DFT results

Compound, Space group, System, Functional, Result, experiment
In2SnSe4, C2/m, -, rev-vdW-DF2, calculated band gap 0.00 eV, -
SrBe3O4, P-62c, -, r2SCAN, formation energy -2.99 eV/atom, -
Ca₃GaSbO₇, "I4mm, #107", -, HSE06 with spin-orbit coupling, valley splitting of the valence edge in HSE06 0.000 meV, -
Pd₂₀Te₇, "R-3, #148", -, r2SCAN, "share of the positive part of the expansion at 300 K that modes with a negative Grüneisen parameter cancel, by r2SCAN 1 %; mean linear thermal expansion at 300 K in the full quasi-harmonic approximation by r2SCAN 15.4 10⁻⁶/K; mismatch between 21 × 10⁻⁶/K and the mean linear thermal expansion at 300 K by r2SCAN 7.8 10⁻⁶/K", -
Na₄NiSb₂O₈, "P2₁/c, #14", -, r²SCAN+U, free path beyond which half of the heat is carried at 300 K by the Boltzmann equation in r2SCAN+U 31.6 nm; share of the heat-carrying phonons' scattering that is by four-phonon collisions at 300 K by the Boltzmann equation in r2SCAN+U 11.0 %, -
Li₂Ca₂Ge₅O₁₃, "P-1, #2", -, DD-r²SCANH with spin-orbit coupling, excess of the least direct gap over the band gap by DD-r2SCANH 0.02 eV, -
Cu3VTe2Se2, Cmm2, -, r²SCAN+rVV10, volume 23.1 Å³/atom, -
MgCdSi2P4, I-4, -, "HSE06 with spin-orbit coupling where it matters, at 300 K", density-of-states mass of the holes in HSE06 0.58 mₑ, -
ordered Zr₀.₇₅Ti₀.₂₅GeO₃, "Pm, #6", -, HSE06, static dielectric constant 18.0, -
CuPt-ordered Ga₀.₅Al₀.₅As, -, -, HSE06+D3, calculated least direct gap 1.93 eV; calculated band gap with spin-orbit coupling 1.82 eV; density 4.63 g/cm³; energy above competing phases 4 meV/atom, -
Ag2GeTe2S, Cmc21, -, HSE06+D3, calculated band gap 0.85 eV, -
Sc₃Ni₄As₄, "Immm, #71", -, r2SCAN, formation energy -0.95 eV/atom, -
Sr2Au3Bi, P21/m, (10-1) surface, PBEsol, surface energy 0.57 J/m2, -
BeCdSn₂Sb₄, "I-42m, #121", -, r²SCAN+rVV10, magnetic moment 0.00 μB/atom, -
HgGaSbTe, "R3m, #160", -, Boltzmann equation in r²SCAN+rVV10, "share of the lattice thermal conductivity that is tunnelling between modes at 300 K by the Boltzmann equation in r2SCAN 4.13 %; mean width of the phonons, as a share of their frequency, at 300 K by the Boltzmann equation in r2SCAN 4.49 %", -
W₂Si, "I4/mcm, #140", -, "the bands' velocities (r²SCAN, with PBEsol's spin-orbit correction)", "plasma energy in r2SCAN, with any correction for spin-orbit coupling 5.41 eV", -
Li₅Ag, "C2/m, #12", -, linear response in r²SCAN, "electron-phonon coupling λ in r2SCAN, with any correction for spin-orbit coupling 0.44", -
ordered CuAlTe₁.₅S₀.₅, "C2, #5", -, r2SCAN, formation energy -0.53 eV/atom, -
YNb₃O₉, "Pmc2₁, #26", -, "HSE06, with a core hole and no reference", mean O 1s binding energy with a core hole in HSE06 526.29 eV, -
cerium(IV) molybdate, "P-3m1, #164", -, r²SCAN+D4, magnetic moment 0.00 μB/atom, -
La2GdO3, P-3m1, -, "r²SCAN, with independent particles", film's extinction coefficient k at 248 nm 0.37; film's refractive index n at 248 nm 1.60, -
bismuth oxide, "P-42₁c, #114", -, r²SCANh, calculated least direct gap 2.79 eV; calculated band gap with spin-orbit coupling 2.60 eV; density 8.95 g/cm³; energy above competing phases 8 meV/atom, "band gap 2.58 eV (β, tetragonal), band gap 2.58 eV (β, indirect), density 9.14 g/cm³ (β, tetragonal)"
double perovskite LiLa₂SbO₆, -, -, r2SCAN, lattice thermal conductivity along a at 300 K by the Boltzmann equation in r2SCAN 2.84 W/(m K); lattice thermal conductivity along b at 300 K by the Boltzmann equation in r2SCAN 2.05 W/(m K); lattice thermal conductivity along c at 300 K by the Boltzmann equation in r2SCAN 2.71 W/(m K); free path beyond which half of the heat is carried at 300 K by the Boltzmann equation in r2SCAN 29.5 nm; mean lattice thermal conductivity with one isotope of each element at 300 K by the Boltzmann equation in r2SCAN 2.61 W/(m K); share of the heat-carrying phonons' scattering that is by four-phonon collisions at 300 K by the Boltzmann equation in r2SCAN 7.3 %, -
triclinic potassium gadolinium molybdate, -, -, r²SCAN+U, shear modulus 28 GPa; Young's modulus 70 GPa, -